First-principles data

Crystal, Symmetry, Case, Method, Remark, Result
Ga1 Pt2 Si1 Zn4, P-6m2, -, DFT-r2SCAN, -, density of states N(E) averaged over approximately EF ± 0.2 eV 0.142 states/eV per atom
Bi3 Cd4 Cs1, P4/mmm, -, PBEsol+D3(BJ), doubtful: it relaxed to a cell whose proportions differ from the given one's by over 8%, reflectance at 589 nm 53.80 %; refractive index at 589 nm 3.905; extinction coefficient at 589 nm 3.123; refractive index at 193 nm 0.583; extinction coefficient at 193 nm 1.756
Co1 Pd7, Fm-3m, -, DFT-HSE06, -, mean atomic volume 14.8 A^3/atom
C₈H₆N₂O₂Te₄, P-1, at 8 gigapascals, r2SCAN+D3(BJ), -, mean atomic volume 11.1 A^3/atom
Al3 As1 N2, Cmc2₁, (001)-plane biaxial strain: +2.25%, DFT-HSE06, -, distance from N to its farthest first-shell neighbor 1.994 Å; strain perpendicular to the (001) plane -1.367 %
K1 P3 Zn4, R-3m, -, PBEsol+D3(BJ), -, second-order elastic constant C33 102.9 GPa; second-order elastic constant C44 34.91 GPa; Poisson's ratio (Voigt–Reuss–Hill average) 0.244; longitudinal sound velocity vl (polycrystalline) 5.194 km/s; isotropic aggregate VS 3.024 km/s; Debye characteristic temperature from elastic data 376.7 K
Cu6 Pb1, R-3m, -, HISS+SOC, doubtful: it relaxed to a cell whose proportions differ from the given one's by over 8%, theoretical band gap 0.00 eV
Se8 Sn3 Zr1, P-3m1, -, PBEsol0, -, theoretical Eg^dir 1.613 eV
Zr4VN5, R-3m, -, PET-OMAD-S (machine-learned potential), -, second-order elastic constant C44 180.6 GPa; Poisson's ratio (Voigt–Reuss–Hill average) 0.278; longitudinal sound velocity vl (polycrystalline) 7.631 km/s; isotropic aggregate VS 4.233 km/s; Debye characteristic temperature from elastic data 629.4 K
Al5 Ir1 Ta2, C2/m, uniaxial strain ε = +1.2% along [010], DFT-r2SCAN, -, density of states N(E) averaged over approximately EF ± 0.2 eV 0.491 states/eV per atom; strain energy Es 1.575 meV/atom; tension-positive uniaxial stress 2.628 GPa
Co3 Mn1 Ni12, P4/mmm, -, MEAM (force field), -, K0 191 GPa
S2 Se1 Y2, C2/m, -, DFT-PBEsol, -, formation energy per atom -2.04 eV atom⁻¹